DFT results

With r2SCAN with HSE06 band edges, we obtain for Cl replacing O in tetragonal FLaO a number of unpaired spins in charge state +1 of 0.00, a number of unpaired spins in charge state 0 of 1 and a number of unpaired spins in charge state -1 of 0.00.
With DFT (r2SCAN), we obtain for the (001) surface of Ga2IrRhSr (I-4m2, No. 119) (Ga termination above RhIr and, on the other side, Sr termination above Ga) an average surface energy of 1.11 J m-2 and an average tensile surface stress (τ11 + τ22)/2 of 0.5 N/m.
Calculations on O on P's site in orthorhombic SiP (Cmc21) (site 4a at 0 0.11 0.35) with r2SCAN+rVV10 with HSE06 band edges yield a no-phonon line energy for electron trapping by the defect in charge state 0 of 1.02 eV, a dFC (electron capture, initial charge state 0) of 0.59 eV, a ⟨ħω⟩ (e⁻ capture, initial q = 0) of 25 meV, a Huang–Rhys factor S (lower bound, electron capture, q = 0) of 23.4, a classical barrier for nonradiative electron capture in the 0 charge state of 0.08 eV and an emission peak energy for radiative electron capture in charge state 0 of 0.43 eV.
With DFT (r2SCAN), we obtain for a random alloy of Al0.25Mn0.75B2 (P6/mmm, No. 191) a V/N of 8.1 Å³ per atom.
With DFT (r2SCAN), we obtain for the (001) surface of CaN2 (I4/mmm, No. 139) (N termination above Ca) a surface relaxation Δz of the outer N atoms (relative to the slab center, outward positive) of -0.01 Å.
With r2SCAN+rVV10, we obtain for AuS2Sb2 (P21/m, No. 11) a formation energy per atom of -0.11 eV/atom.
Calculations on the (101) surface of BaCuLaS3 (Pnma, No. 62) (S termination above S, from the bulk band edges) with DFT (r2SCAN) yield a VBM depth below vacuum of 5.37 eV.
With r2SCAN with HSE06 band edges, we obtain for Tb replacing Na in KNaS (Pnma, No. 62) (remark: further charges may be stable) a non-4f unpaired-electron count for net charge +2 of 0.00 and a non-4f unpaired-electron count for net charge +1 of 1.
Calculations on N replacing Ge in Ge5Si11 (Cm, No. 8) (2a position with (x, y, z) = (0.53, 0, 0.61)) with r2SCAN with HSE06 band edges yield a number of unpaired spins in charge state +1 of 0.00, a number of unpaired spins in charge state 0 of 1 and a number of unpaired spins in charge state -1 of 0.00.
With hybrid DFT (HSE06), we obtain for O on N's site in Mg2ZnN2 (I4/mmm) (remark: further charges may be stable) a (+/0) defect level above the top of the valence band of 1.29 eV and a (+/0) defect level below the bottom of the conduction band of 0.04 eV.
With DFT (r2SCAN), we obtain for the (010) surface of Ba2F5 (Ibam) (ending in F over Ba) a surface relaxation Δz of the outer F atoms (relative to the slab center, outward positive) of -0.14 Å.
Calculations on the (010) surface of In5Sb3SnTe (P1, No. 1) (a half layer of Sn termination above In) with r2SCAN+rVV10 yield an average surface energy of 0.64 J m-2 and an average tensile surface stress (τ11 + τ22)/2 of 1.0 N/m.
Calculations on the (100) surface of F2NiO4 (Pca21, No. 29) (O termination above O and O) with r2SCAN+rVV10 yield a surface relaxation Δz of the outer O atoms (relative to the slab center, outward positive) of 0.03 Å.
Calculations on Mg on Cu's site in Cu2BeSnSe4 (I-4) (site 2a at 0 0 0, in the growth that favours it most) with r2SCAN with HSE06 band edges yield a formation energy in the +1 charge state with the Fermi level at the valence band maximum of -0.08 eV and a formation energy in the 0 charge state with the Fermi level at the valence band maximum of 1.10 eV.
With hybrid DFT (HSE06), we obtain for O vacancy in Se2O5 (P21/c) (site 4e at 0.21 0.61 0.88) (remark: further charges may be stable; From another starting structure this defect rearranged the whole cell, so a lower form exists, its energies are upper limits, and its levels may be wrong) a (0/2-) defect level above the top of the valence band of 2.93 eV and a (0/2-) defect level below the bottom of the conduction band of 1.74 eV.
Calculations on the (100) surface of Gd3Ir (Pnma, No. 62) (2 Gd termination above Ir) with DFT (r2SCAN) yield a surface relaxation Δz of the outer Gd atoms (relative to the slab center, outward positive) of -0.27 Å.